With AM05, we obtain for Sn4ZnRh2 [R-3m] a DOS within ~0.4 eV of E_F of 0.446 states/eV per atom.

With r2SCAN+SOC, we obtain for Au2Sr2Ge3 [Cmcm] (remark: doubtful: it includes the strain energy of another functional's geometry) an E_form of -0.60 eV per atom.

Calculations on a (010)-oriented Ga2In2N3As surface [Cm] (3.4 Å film) with PET-OMat-S (machine-learned potential) yield a γ_surf of 0.36 J/m².

With HISS, we obtain for the (100) surface of ScFeSi [I4/mmm] (5.8 Å film) a calculated bandgap of 0.00 eV.

Calculations on BaCaCo2O5 [P4/mmm] with N12 yield a calculated bandgap of 0.00 eV.

With PET-MAD-S 1.6 (machine-learned potential), we obtain for TiRh4ZnInGa [I-4m2] a G_H of 57.54 GPa, a Hill-averaged Young's modulus of 155.7 GPa, a maximum zone-centre vibrational frequency of the computational cell of 274.0 cm-1, a ΔE_mix vs. P4/mmm TiRh4Zn2Ga and P4/mmm TiRh4In2Ga of 3.521 meV/atom, a Hill-averaged Poisson ratio of 0.353 and a longitudinal sound speed in the polycrystalline material of 4.995 km s⁻¹.

Calculations on MgY2S3 [P-3m1] with TM (remark: doubtful) yield a DOS within ~0.4 eV of E_F of 0.250 states/eV per atom.

Calculations on Ni substituting for Co (site 4 of 4) in RhCo3 [R-3m] (16.7% Ni) with DFT (LDA) yield a DOS within ~0.4 eV of E_F of 1.462 states/eV per atom, a spin polarization near E_F of -25.00 %, a net magnetic moment of the simulation cell (spin only) of 8.589 μ_B and a highest spin moment of any atom of 1.654 μ_B.

With optPBE-vdW, we obtain for Ga substituting for Zn (site 4 of 6) in MgZn3S2Se2 [P3m1] (1 in 18) (remark: doubtful: it includes the strain energy of another functional's geometry) a substitutional energy of 1.25 eV.

Calculations on the Au_Cu defect in SnCuAg2Se4 [I-4] (1 in 4) with DFT (r2SCAN) yield a substitutional energy of 0.76 eV.

With TM, we obtain for Pd4Pt3Hf [Immm] a DOS within ~0.2 eV of E_F of 0.876 states/eV per atom.

Calculations on a (010)-oriented HfSiC2 surface [Pmc21] (18.6 Å film) with DFT (r2SCAN) yield a calculated bandgap of 0.47 eV.

With DFT-PBEsol, we obtain for Sr3Pd2As3 [Cmcm] a cell volume per atom of 23.9 Å³/atom.

Calculations on the Co_Mo defect in Cr3Si-type AlMo3 (16.7% Co) with BLYP yield a DOS within ~0.4 eV of E_F of 0.761 states/eV per atom, a spin polarization near E_F of 0.25 %, a net magnetic moment of the simulation cell (spin only) of 0.679 μ_B and a highest spin moment of any atom of 0.566 μ_B.

Calculations on a neutral Zr vacancy in Zr [Fm-3m] (27-atom cell, from the pure elements) with DFT-PBEsol yield an E_form of 2.29 eV. When Zr (β (bcc), Im-3m) is measured, the vacancy formation energy is 1.75 eV.

With HSE06+D3(BJ), we obtain for Pt2TiS5Se [P3m1] a calculated largest eigenvalue gap in the neighborhood of the Fermi level of 0.337 eV and a calculated E_LUMO − E_HOMO of 0.337 eV.